First-principles data

| Crystal | Space group | System | Method | Remark | Result |
|---|---|---|---|---|---|
| Hf5Zr2N7 | I4/mmm | C_{N} center (site 2 of 4), 14.3% C | r²SCAN | - | electronic DOS in a window of about ±0.4 eV centered on the Fermi energy 0.275 states/eV per atom |
| Rh2Cu | P-3m1 | Co_{Cu} center, 1 in 9 | PBEsol | doubtful | net spin magnetic moment per cell 2.508 μ_B |
| Cu6Zn (10-11) surface | R-3 | 4.2 Å film | LDA | doubtful: it includes the strain energy of another functional's geometry | γ_surf 2.05 J/m² |
| Ba2NiCu (11-20) surface | R3m | 4.3 Å film | HISS | - | vacuum work function 2.46 eV |
| Hf3Se4 | C2/m | - | HSE06 | - | electronic DOS in a window of about ±0.2 eV centered on the Fermi energy 0.381 states/eV per atom |
| ScIrGa2 | P21/m | Ti_{Sc} center, 1 in 8 | r²SCAN | - | lattice parameter along the a axis 4.198 angstrom; b-axis length 6.559 angstrom; length of lattice vector c 5.241 angstrom; ⟨d⟩ from the doped site to its 13 NNs 2.994 angstrom; volume change per atom -0.939 % |
| LaHCl2 | R3m | neutral La interstitial, 28-atom cell | r2SCAN+D3(BJ)-ATM | - | net spin magnetic moment per cell 3 μ_B; highest spin moment of any atom 0.466 μ_B |
| marcasite iron disulfide | - | - | optB88-vdW | - | computed band gap 0.89 eV |
| Cr3Rh7 | C2/m | - | PBEsol | not the ground state | ΔEf -0.08 eV/atom |
| Mg3Mn2SnBr18 | P-1 | - | r²SCAN | - | volume 27.1 Å^3/atom |
| Cs2TeCl4Br2 | I4/mmm | - | GW (G₀W₀@PBEsol) | - | computed minimum direct band gap 4.234 eV |
| SrFeO6I (11-20) surface | P312 | 5.2 Å film | HSE06 | not the ground state | conduction band minimum below the vacuum level 5.14 eV |